crystal & symmetry & functional & mixing energy relative to TaNi and NbNi in the P4/nmm structure [meV/atom] \\
\hline
ordered Ta$_{0.75}$Nb$_{0.25}$Ni & I4mm & RPA@r2SCAN & -10.76 \\